Boltzmann equation in PET-MAD, on a structure that the potential relaxed and DFT didn't predicts that In8Sb7As (F-43m) (temperature: 300, grain: 20) has a directionally averaged lattice contribution to the thermal conductivity at room temperature (MLFF + BTE) of 12.22 W/(m K), a largest eigenvalue of the κl tensor at room temperature (MLIP + BTE) of 12.22 W/(m K), a min. principal κL (300 K, BTE, MLIP) of 12.22 W/(m K), a max/min LTC anisotropy at room temperature (MLIP-BTE) of 1.00, an isotropic average of κl at room temperature in the absence of isotopic disorder (MLFF-based Boltzmann transport calculation) of 12.27 W/(m K) and an average fractional linewidth Γ/ω at room temperature from the phonon BTE with an ML potential of 1.00 %.
Boltzmann equation in PET-MAD, on a structure that the potential relaxed and DFT didn't predicts that Ga2ZnSe4 (I-4) (temperature: 300) has a directionally averaged lattice contribution to the thermal conductivity at room temperature (MLFF + BTE) of 8.48 W/(m K), a largest eigenvalue of the κl tensor at room temperature (MLIP + BTE) of 9.99 W/(m K), a min. principal κL (300 K, BTE, MLIP) of 7.72 W/(m K), a max/min LTC anisotropy at room temperature (MLIP-BTE) of 1.29, an isotropic average of κl at room temperature in the absence of isotopic disorder (MLFF-based Boltzmann transport calculation) of 8.75 W/(m K) and an average fractional linewidth Γ/ω at room temperature from the phonon BTE with an ML potential of 0.74 %.
Boltzmann equation in PET-MAD, on a structure that the potential relaxed and DFT didn't gives In5P3S3 (Pmm2) (temperature: 300) a directionally averaged lattice contribution to the thermal conductivity at room temperature (MLFF + BTE) of 8.60 W/(m K), a largest eigenvalue of the κl tensor at room temperature (MLIP + BTE) of 13.28 W/(m K), a min. principal κL (300 K, BTE, MLIP) of 5.01 W/(m K), a max/min LTC anisotropy at room temperature (MLIP-BTE) of 2.65, an isotropic average of κl at room temperature in the absence of isotopic disorder (MLFF-based Boltzmann transport calculation) of 8.63 W/(m K) and an average fractional linewidth Γ/ω at room temperature from the phonon BTE with an ML potential of 1.03 %.
Boltzmann equation in PET-MAD, on a structure that the potential relaxed and DFT didn't gives MgTe (F-43m) (temperature: 300) a directionally averaged lattice contribution to the thermal conductivity at room temperature (MLFF + BTE) of 17.15 W/(m K), a largest eigenvalue of the κl tensor at room temperature (MLIP + BTE) of 17.15 W/(m K), a min. principal κL (300 K, BTE, MLIP) of 17.15 W/(m K), a max/min LTC anisotropy at room temperature (MLIP-BTE) of 1.00, an isotropic average of κl at room temperature in the absence of isotopic disorder (MLFF-based Boltzmann transport calculation) of 17.98 W/(m K) and an average fractional linewidth Γ/ω at room temperature from the phonon BTE with an ML potential of 0.87 %.
Boltzmann equation in PET-MAD, on a structure that the potential relaxed and DFT didn't predicts that MgAlSiN3 (Cc) (temperature: 300) has a directionally averaged lattice contribution to the thermal conductivity at room temperature (MLFF + BTE) of 69.89 W/(m K), a largest eigenvalue of the κl tensor at room temperature (MLIP + BTE) of 76.64 W/(m K), a min. principal κL (300 K, BTE, MLIP) of 62.66 W/(m K), a max/min LTC anisotropy at room temperature (MLIP-BTE) of 1.22, an isotropic average of κl at room temperature in the absence of isotopic disorder (MLFF-based Boltzmann transport calculation) of 72.96 W/(m K) and an average fractional linewidth Γ/ω at room temperature from the phonon BTE with an ML potential of 0.35 %.
Boltzmann equation in PET-OMat, on a structure that the potential relaxed and DFT didn't predicts that HfFeCl6 (P-31c) (temperature: 300) (remark: without scattering by spins) has a directionally averaged lattice contribution to the thermal conductivity at room temperature (MLFF + BTE) of 1.08 W/(m K), a largest eigenvalue of the κl tensor at room temperature (MLIP + BTE) of 1.53 W/(m K) and an isotropic average of κl at room temperature in the absence of isotopic disorder (MLFF-based Boltzmann transport calculation) of 1.08 W/(m K).
Boltzmann equation in PET-MAD, on a structure that the potential relaxed and DFT didn't gives GaAl2P3 (P3m1) (temperature: 300) a directionally averaged lattice contribution to the thermal conductivity at room temperature (MLFF + BTE) of 49.39 W/(m K), a largest eigenvalue of the κl tensor at room temperature (MLIP + BTE) of 56.13 W/(m K), a min. principal κL (300 K, BTE, MLIP) of 35.91 W/(m K), a max/min LTC anisotropy at room temperature (MLIP-BTE) of 1.56, an isotropic average of κl at room temperature in the absence of isotopic disorder (MLFF-based Boltzmann transport calculation) of 50.47 W/(m K) and an average fractional linewidth Γ/ω at room temperature from the phonon BTE with an ML potential of 0.46 %.